According to RPBE, cluster of 6 In atoms on Mo(110) (no reaction with the surface) (remark: the same calculation in r2SCAN+rVV10 missed its lab check; a larger cell may hold a lower, longer shape) has an energy of the heaped or upright form less the flat-lying form of 0.79 eV.

At the r2SCAN+rVV10 level, a free-standing (-101) film of 8 cation layers cut from monoclinic (P21/c) ZrO2 (with 3 NH3 taken up on each face per 35 Å² cell) (remark: not checked against measurements) shows a surface stress along the cell's 5.23 Å edge (positive if tensile) of 0.89 N/m, a surface stress perpendicular to the cell's 5.23 Å edge (positive if tensile) of 1.14 N/m and a magnitude of the shear surface stress along the cell's 5.23 Å edge of 0.32 N/m.

At the LAK level, ZrNbP (Pnma) (r2SCAN-relaxed structure, b < a < c) shows a ballistic conductance per area (across the (001) plane) of 0.384 ×10¹⁵ S/m², a ballistic conductance per area (across the (100) plane) of 0.395 ×10¹⁵ S/m², a ballistic conductance per area (across the (010) plane) of 0.334 ×10¹⁵ S/m², a ballistic conductance per area (across the (110) plane) of 0.350 ×10¹⁵ S/m², a ballistic conductance per area (across the (101) plane) of 0.393 ×10¹⁵ S/m² and a ballistic conductance per area (across the (011) plane) of 0.341 ×10¹⁵ S/m².

According to HSE06, Au2Be (I4/mmm) (remark: not checked against measurements) has a ballistic conductance per area (across the (001) plane) of 0.842 ×10¹⁵ S/m², a ballistic conductance per area (across the (100) plane) of 0.876 ×10¹⁵ S/m², a ballistic conductance per area (across the (110) plane) of 0.850 ×10¹⁵ S/m², a ballistic conductance per area (across the (101) plane) of 0.866 ×10¹⁵ S/m², a ballistic conductance per area (across the (111) plane) of 0.866 ×10¹⁵ S/m² and a ballistic conductance per area (mean over all planes) of 0.871 ×10¹⁵ S/m².

At the r2SCAN+rVV10 level, HF adsorbed on amorphous SiO2 with 2.1 OSiMe3 and 2.1 OH per nm² (adsorbed as the whole molecule, 0.69 per square nanometre) (remark: distant slab atoms move, so it may depend on the cell's size; one small patch, and a learned potential made the glass; the surface is metastable, as it has a lower form) shows a shortest hydrogen bond (F-H···O, from the adsorbate's H to the acceptor) of 1.55 Å and a largest change in F-H bond length on adsorption of 0.041 Å.

At the PBEsol level, wurtzite GaN with Dy on 8.33% of the cation sites (stress-free, one quasi-random Ga44Dy4N48 cell) (remark: not checked against measurements) shows a static permittivity perpendicular to c (at fixed strain) of 10.66 and a static permittivity along c (at fixed strain) of 12.16.

According to ωB97X-D3(BJ), gaseous SnH3I (name: trihydridoiodotin) has a zero-point energy of 0.581 eV, a lowest harmonic wavenumber of 228 cm-1 and a highest harmonic wavenumber of 2012 cm-1.

At the optB88-vdW//r2SCAN+rVV10 level, the reaction RuO4 → RuO3* + O* at a full inhibitor layer of butanal (bound by butanal → C4H7O* + ½ H2; 3.8 per nm²) on bare ruthenium(0001) (1.57 nm² periodic slab model) (remark: not checked against measurements; the inhibitors move aside, over an unknown barrier) shows a reaction energy (from the separated reactants to the adsorbed products) of -3.35 eV.

According to r2SCAN+rVV10, AlCl3 adsorbed on chlorinated monoclinic HfO2(-111), with 2.3 terminal Cl and 6.9 bridging Cl per nm² (coverage 0.76 per nm², intact) (remark: not checked against measurements; counts from the monomer, though the vapour can be largely dimers) has an adsorption energy (negative if bound) of -1.00 eV.

At the r2SCAN level, interstitial hydrogen near the interfaces of a HfO2/SiO2 bilayer dielectric on Si(001) (0.2 Å into the amorphous SiO2 film, measured from interface 1 (top (001) surface of Si in contact with SiO2), bonds to Si: 2 at charge +1, 1 at charge -1) (remark: one site in one model; a metastable level in HSE06; the same calculation in HSE06 missed its lab check) shows a transition level above valence band of Si (0/-1) of 0.43 eV.

At the HSE06 level, tantalum at the silicon position in beta-silicon nitride (charge 0, spin 1/2, about Cs symmetry, nucleus: N with 2 Si at 1.69 to 1.71 Å and 1 Ta at 1.94 Å, 1.94 Å from the atom with the most spin, mean of 2 alike) shows a net p spin on the atom (in its PAW sphere) of -0.002 electrons.

At the harmonic transition-state theory on r2SCAN+rVV10//rev-vdW-DF2 level, *SiCl3CH3 → *CH3 + *SiCl3 on the Si-terminated (10-12) facet of NbSi2 (remark: the same calculation in rev-vdW-DF2 missed its lab check on barriers; a lower path, on which other bonds change too, may exist; only an estimate, as no saddle converged) shows a log10 of the forward rate constant in s⁻¹ (200 °C) of -5.6, a log10 of the forward rate constant in s⁻¹ (300 °C) of -2.6, a log10 of the forward rate constant in s⁻¹ (400 °C) of -0.5, a log10 of the backward rate constant in s⁻¹ (300 °C, per site at unit coverages) of -6.9 and a log10 of the reaction probability per collision from the gas (300 °C) of -15.3.